DFT results

* half-Heusler FeTaSb: PBEsol lowest optical phonon at the zone centre (negative if imaginary) 184.2 cm⁻¹, mean electronic relative permittivity 20.99, long-wavelength refractive index (mean over directions) 4.581, birefringence (extraordinary less ordinary index) 0.000
* Cs2HF (R-3m), +2.4% uniaxial strain along [0001]: LDA (remark: doubtful) lowest optical phonon at the zone centre (negative if imaginary) 45.68 cm⁻¹
* orthorhombic SnPbSSe (Pmm2), (001) biaxial strain, ε∥ = -2.25%, ε⊥ = 0: LDA lowest optical phonon at the zone centre (negative if imaginary) 47.04 cm⁻¹
* tetragonal BaO₂ (I4/mmm), +1% uniaxial strain parallel to [100]: PBEsol lowest optical phonon at the zone centre (negative if imaginary) 153.0 cm⁻¹, mean electronic relative permittivity 3.670, long-wavelength refractive index (mean over directions) 1.916 [measured: unstrained BaO2 (I4/mmm): refractive index 1.85 (at 589 nm, greatest principal value)]
* hexagonal MoWS₂Se₂ (P-6m2), (0001) biaxial strain, ε = +3.6%: rev-vdW-DF2 lowest optical phonon at the zone centre (negative if imaginary) 22.24 cm⁻¹
* orthorhombic CuAgCo (Imm2): SevenNet-0 (machine-learned potential) lowest optical phonon at the zone centre (negative if imaginary) 99.08 cm⁻¹
* trigonal GaFe₂InO₆ (P-3m1): MACE-MPA-0 (machine-learned potential) lowest optical phonon at the zone centre (negative if imaginary) 65.88 cm⁻¹
* hexagonal HfTe₂ (P6₃/mmc): LDA lowest optical phonon at the zone centre (negative if imaginary) 17.06 cm⁻¹
* trigonal Bi₂AlGa (P3m1), -2.4% uniaxial strain parallel to [0001]: PBEsol lowest optical phonon at the zone centre (negative if imaginary) 21.38 cm⁻¹
* 4H-SiC (P6₃mc), uniaxial ε_[1-100] = +2.4%, ε⊥ = 0: MACE-MPA-0 (machine-learned potential) lowest optical phonon at the zone centre (negative if imaginary) 186.7 cm⁻¹
* hexagonal GaBC (P-6m2): PBE lowest optical phonon at the zone centre (negative if imaginary) -114.9 cm⁻¹
* Pb2ZrTiO6 (Pmm2): SevenNet-0 (machine-learned potential) lowest optical phonon at the zone centre (negative if imaginary) -145.9 cm⁻¹
* NaBiZr2O6 (R3), -1% biaxial strain in the (10-10) plane: r²SCAN lowest optical phonon at the zone centre (negative if imaginary) 110.3 cm⁻¹, mean electronic relative permittivity 4.804, long-wavelength refractive index (mean over directions) 2.192
* TaHfWC3 (Imm2): MACE-MPA-0 (machine-learned potential) lowest optical phonon at the zone centre (negative if imaginary) 56.40 cm⁻¹
* cubic B₃AlN₄ (P-43m): PBEsol lowest optical phonon at the zone centre (negative if imaginary) 454.4 cm⁻¹, mean electronic relative permittivity 4.724, long-wavelength refractive index (mean over directions) 2.173, birefringence (extraordinary less ordinary index) 0.000
* tetragonal AlCd₃ (P4/mmm): PET-OMAD-S (machine-learned potential) lowest optical phonon at the zone centre (negative if imaginary) 37.86 cm⁻¹
* tetragonal SiTeH₂ (P4/mmm): PBE lowest optical phonon at the zone centre (negative if imaginary) 43.89 cm⁻¹
* Zr2As3PS12 (Pm): r2SCAN+D3(BJ) lowest optical phonon at the zone centre (negative if imaginary) 50.43 cm⁻¹, mean electronic relative permittivity 6.277, long-wavelength refractive index (mean over directions) 2.505
* orthorhombic AlYO₃ (Imma): SevenNet-0 (machine-learned potential) lowest optical phonon at the zone centre (negative if imaginary) 105.7 cm⁻¹
* hexagonal ZnPbS₂ (P6₃mc): r2SCAN+rVV10 lowest optical phonon at the zone centre (negative if imaginary) 23.86 cm⁻¹
* YPtSb (F-43m), +2% biaxial strain in the (001) plane, other dimensions held: PET-OMat-S (machine-learned potential) lowest optical phonon at the zone centre (negative if imaginary) 108.9 cm⁻¹
* CaZrFe4 (F-43m): MACE-MPA-0 (machine-learned potential) lowest optical phonon at the zone centre (negative if imaginary) 136.9 cm⁻¹
* tetragonal AgHf (P4/nmm): PBEsol lowest optical phonon at the zone centre (negative if imaginary) 120.8 cm⁻¹
* rhombohedral InBPSb (R3m), at a pressure of 6 GPa: PBE+D3(BJ) lowest optical phonon at the zone centre (negative if imaginary) 58.54 cm⁻¹